Ga-on-Si substitution near the SiO2/polar Al0.25Ga0.75N interfaces, 1.8 Å into the amorphous SiO2 from interface 1, the metal face, (0001), of Al0.25Ga0.75N against SiO2, at a site bonded to 4 O by TASK (remark: one site in one model; one charge is only metastable; involves a charge at which the stack's own anions bond to each other; the same calculation in HSE06 missed its lab check) => transition level above valence band of Al0.25Ga0.75N (+1/0) -0.15 eV